DFT results

compound, symmetry, system, theory, result
InGaAlSb3, Amm2, "silicon substituting for aluminum (SiAl), substituted fraction x = 1/4", HSE06, DOS within ~0.4 eV of EF 0.279 states/eV per atom
W4MoSi10, Immm, "neutral W vacancy (site 1 of 2), 30-atom cell", PBEsol, DOS within ~0.4 eV of EF 0.168 states/eV per atom
Au5In, P4/mmm, "nickel substituting for gold (NiAu) (next to 9 Au and 1 In), substituted fraction x = 1/20", HSE06, DOS within ~0.4 eV of EF 0.291 states/eV per atom
Hf5IrGa2, Fmmm, "scandium substituting for hafnium (ScHf) (6-fold site), substituted fraction x = 1/20", optB88-vdW, DOS within ~0.4 eV of EF 1.016 states/eV per atom
YIrAsO, P4/nmm, -, HSE06, DOS within ~0.4 eV of EF 0.240 states/eV per atom
6R-TaSe2, R3m, "germanium substituting for tantalum (GeTa) (site 2 of 2), substituted fraction x = 1/8", rVV10, DOS within ~0.4 eV of EF 0.498 states/eV per atom
CsNaCd2Sb2, P-3m1, -, LDA, DOS within ~0.4 eV of EF 0.154 states/eV per atom
Hf3Zn3N, Fd-3m, "Se substituting for N, 1 in 4", r2SCAN, DOS within ~0.4 eV of EF 0.532 states/eV per atom
NaHfZr2O6, Cm, -, GAM, DOS within ~0.4 eV of EF 0.335 states/eV per atom
WTi2S6, P-31m, -, r2SCAN, DOS within ~0.4 eV of EF 0.445 states/eV per atom; spin polarisation near the Fermi level 5.66 %; largest atomic spin magnetic moment 0.707 Bohr magnetons
Y4SiPTe2, P2/m, -, LDA, DOS within ~0.4 eV of EF 0.294 states/eV per atom
Fe5Al, C2/m, "platinum substituting for iron (PtFe) (next to 8 Fe), substituted fraction x = 1/20", r2SCAN, DOS within ~0.4 eV of EF 0.565 states/eV per atom; spin polarisation near the Fermi level -40.09 %; net μ_spin per cell 49.98 Bohr magnetons; largest atomic spin magnetic moment 2.863 Bohr magnetons